DFT results

When the O-site F dopant in amorphous InGaZnO (In/Ga/Zn = 4/1/1) is calculated with DD-PBE0 (remark: a learned potential made the glass; not checked against measurements; a lower hop is often missed; one hop doesn't show how mobile it is), the σ over sites of the minimum single-hop migration barrier, F at q = +1 is 0.56 eV. When F_i in a-In-Ga-Zn-O (In:Ga:Zn = 2:1:2) is calculated with r²SCAN (remark: a learned potential made the glass; not checked against measurements; a lower hop is often missed; one hop doesn't show how mobile it is), the σ over sites of the minimum single-hop migration barrier, F at q = -1 is 0.38 eV. When the O-site Cl dopant in amorphous InGaZnO (In/Ga/Zn = 5/1/6) is calculated with r²SCAN (remark: a learned potential made the glass; not checked against measurements; a lower hop is often missed; one hop doesn't show how mobile it is; the sites that gave a value needn't be typical), the σ over sites of the minimum single-hop migration barrier, Cl at q = +1 is 0.80 eV. We ran HISS on the Cl_O defect in amorphous InGaZnO4 with a low mass density of 5.53 g cm⁻³ (remark: a learned potential made the glass; not checked against measurements; a lower hop is often missed; one hop doesn't show how mobile it is; the sites that gave a value needn't be typical) and found that its σ over sites of the minimum single-hop migration barrier, Cl at q = +1 is 0.54 eV. When one H sitting in an O vacancy of amorphous In-Sn oxide having In:Sn = 5:1 is calculated with HISS (remark: a learned potential made the glass; not checked against measurements; in r2SCAN it would probably ionise first at some sites), the inter-site standard deviation of the lowest single-step barrier, metal-bound H to hydroxyl, charge +1 is 0.51 eV.